Calculated properties

formula & symmetry & case & theory & remark & result & lab value \\
\hline
ZnPtBa & #194 & +1% [11$\bar{2}$0] uniaxial strain & r2SCAN+D3(BJ) & - & density of states within about 0.2 eV of the Fermi energy 0.419 states/eV per atom; strain energy 0.347 meV per atom; tension-positive uniaxial stress 0.469 GPa & - \\
Ni$_{2}$YMgSi$_{2}$ & #164 & - & MS-PBEl & - & density of states within about 0.2 eV of the Fermi energy 0.474 states/eV per atom & - \\
Rh$_{3}$TiY$_{2}$ & #123 & cell parameters taken from Sc$_{2}$TiRh$_{3}$ & DFT-LDA & - & density of states within about 0.2 eV of the Fermi energy 0.670 states/eV per atom & - \\
GaGeSb & #166 & - & r2SCAN meta-GGA & - & density of states within about 0.2 eV of the Fermi energy 0.061 states/eV per atom & - \\
AlGa$_{2}$Mn$_{3}$ & #65 & - & DFT (PBEsol) & - & density of states within about 0.2 eV of the Fermi energy 0.496 states/eV per atom; spin polarisation of the electronic states near the Fermi level -33.47 %; modulus of rigidity (Hill average) 81.35 GPa; VRH-averaged elastic modulus E 207.0 GPa; maximum site-projected spin moment 2.435 μB; Poisson's ratio ν$_{H}$ in the Hill approximation 0.272 & - \\
InPt$_{2}$Sc & #123 & - & WC+SOC & - & density of states within about 0.2 eV of the Fermi energy 0.466 states/eV per atom & - \\
Cu$_{7}$Ir & #123 & - & N12 & - & density of states within about 0.2 eV of the Fermi energy 0.394 states/eV per atom & - \\
Pb$_{2}$Ge$_{3}$C & #44 & - & DFT-LDA & - & density of states within about 0.2 eV of the Fermi energy 0.352 states/eV per atom & - \\
LaScPd2 & P4/mmm & - & r2SCAN+SOC & - & density of states within about 0.2 eV of the Fermi energy 0.889 states/eV per atom; mean Fermi speed 4.347 10⁵ m/s & - \\
Ti$_{2}$HfO & #65 & - & HSE06 hybrid DFT & - & density of states within about 0.2 eV of the Fermi energy 0.384 states/eV per atom; mean Fermi speed 4.260 10⁵ m/s & - \\
ZrHfSe$_{2}$Te$_{2}$ & #8 & (100) plane strained biaxially by -3% & optB86b-vdW & - & density of states within about 0.2 eV of the Fermi energy 0.244 states/eV per atom & - \\
MoSbBi & #139 & (001) plane strained biaxially by +0.5% & HISS & - & density of states within about 0.2 eV of the Fermi energy 0.417 states/eV per atom & - \\
PtAgMo & #107 & - & vdW-DF-cx & - & density of states within about 0.2 eV of the Fermi energy 0.586 states/eV per atom; mean Fermi speed 5.223 10⁵ m/s & - \\
Mg2ScSn & P4/mmm & at 4 GPa & HISS & - & density of states within about 0.2 eV of the Fermi energy 0.270 states/eV per atom; mean Fermi speed 8.546 10⁵ m/s & - \\
AgRhCa$_{2}$N & #123 & - & DFT-LDA & - & density of states within about 0.2 eV of the Fermi energy 0.403 states/eV per atom & - \\
Al$_{4}$Co$_{2}$Mn & #166 & - & HSE06 hybrid DFT & not the ground state & density of states within about 0.2 eV of the Fermi energy 0.278 states/eV per atom; spin polarisation of the electronic states near the Fermi level -28.35 %; modulus of rigidity (Hill average) 84.14 GPa; VRH-averaged elastic modulus E 209.5 GPa; elastic tensor component C$_{11}$ 267.3 GPa; elastic tensor component C$_{12}$ 91.04 GPa & - \\
SnPd$_{2}$Mg & #225 & - & HSE06 hybrid DFT & - & density of states within about 0.2 eV of the Fermi energy 0.278 states/eV per atom; mean Fermi speed 12.11 10⁵ m/s & - \\
In$_{2}$Cu$_{3}$Ni & #164 & (10$\bar{1}$0) plane strained biaxially by -1.2% & r2SCAN meta-GGA & - & density of states within about 0.2 eV of the Fermi energy 0.314 states/eV per atom; strain energy 1.379 meV per atom; average in-plane stress (tensile positive) -1.087 GPa & - \\
Au & Fm-3m & -3% biaxial strain in the (111) plane & r2SCAN meta-GGA & - & density of states within about 0.2 eV of the Fermi energy 0.266 states/eV per atom; mean Fermi speed 14.43 10⁵ m/s; intraband plasma frequency ω$_{p}$ (isotropic average) 9.240 eV; free-carrier plasma energy in the ab plane 9.345 eV; intraband plasma energy for polarisation parallel to the c axis 9.027 eV; directionally averaged resistivity–mean free path product 8.418 10⁻¹⁶ Ω m² & unstrained Au (Fm-3m): plasma energy 8.83 eV (optical constants), plasma energy 9 eV (approximate, Drude plasma energy), plasma energy 9.03 eV \\
Mo$_{2}$NbC$_{2}$N & #38 & - & DFT (PBEsol) & - & density of states within about 0.2 eV of the Fermi energy 0.197 states/eV per atom; modulus of rigidity (Hill average) 241.3 GPa; VRH-averaged elastic modulus E 590.7 GPa; Poisson's ratio ν$_{H}$ in the Hill approximation 0.224; longitudinal sound speed in the polycrystalline material 8.865 km s⁻¹; polycrystalline shear wave velocity 5.287 km s⁻¹ & - \\
Ga$_{2}$Al$_{2}$N$_{3}$As & #156 & - & DFT (PBEsol) & - & density of states within about 0.2 eV of the Fermi energy 0.135 states/eV per atom & - \\
Cu$_{3}$SbS$_{4}$ & #215 & +1.2% [111] uniaxial strain & r2SCAN+rVV10 & - & density of states within about 0.2 eV of the Fermi energy 0.230 states/eV per atom & - \\
GaIn$_{2}$NSb$_{2}$ & #156 & (11$\bar{2}$0) plane strained biaxially by +1.5% & r2SCAN meta-GGA & doubtful: the average over energy may be far from the value at the Fermi level itself, and can even change the other way & density of states within about 0.2 eV of the Fermi energy 0.185 states/eV per atom & - \\
NiAu3 & P4/mmm & - & SCAN+rVV10 & - & density of states within about 0.2 eV of the Fermi energy 0.564 states/eV per atom; mean Fermi speed 5.213 10⁵ m/s & - \\
Ti2HfNi & P4/mmm & - & DFT-LDA & - & density of states within about 0.2 eV of the Fermi energy 0.954 states/eV per atom; mean Fermi speed 2.721 10⁵ m/s & - \\
Mo6PtAl & Pm-3 & - & r2SCAN+rVV10 & - & density of states within about 0.2 eV of the Fermi energy 0.596 states/eV per atom & - \\
CuBa & #63 & - & DFT (PBEsol) & - & density of states within about 0.2 eV of the Fermi energy 0.681 states/eV per atom; mean Fermi speed 4.180 10⁵ m/s; intraband plasma frequency ω$_{p}$ (isotropic average) 3.526 eV; directionally averaged resistivity–mean free path product 19.33 10⁻¹⁶ Ω m² & - \\
InAuLi$_{2}$ & #216 & - & r2SCAN meta-GGA & - & density of states within about 0.2 eV of the Fermi energy 0.293 states/eV per atom; mean Fermi speed 11.06 10⁵ m/s; intraband plasma frequency ω$_{p}$ (isotropic average) 7.569 eV; directionally averaged resistivity–mean free path product 9.856 10⁻¹⁶ Ω m² & - \\
PbCdAg$_{2}$Te$_{4}$ & #121 & - & SG4 & - & density of states within about 0.2 eV of the Fermi energy 0.258 states/eV per atom & - \\
vanadium diantimonide & #140 & - & LDA (VWN) & - & density of states within about 0.2 eV of the Fermi energy 0.904 states/eV per atom & - \\
AuInAs$_{2}$ & #10 & - & HSE06 hybrid DFT & - & density of states within about 0.2 eV of the Fermi energy 0.306 states/eV per atom & - \\
CoNbTi$_{4}$ & #123 & applied [001]–[100] shear of +2.25% & HSE06 hybrid DFT & - & density of states within about 0.2 eV of the Fermi energy 0.756 states/eV per atom; spin polarisation of the electronic states near the Fermi level -9.46 %; maximum site-projected spin moment 1.683 μB; strain energy 1.946 meV per atom; τ$_{shear}$ 1.704 GPa & - \\